crystal; symmetry; system; method; ε⊥ (normal to the slip plane) at shear strain γ = 42% [%]
Si; Fd-3m, #227; ordered alloy with Be substituting for 1 of 16 Si atoms, neutral Si15Be supercell, space group F-43m, (111)[11-2] shear, all other stress components relaxed; r²SCAN; -1.8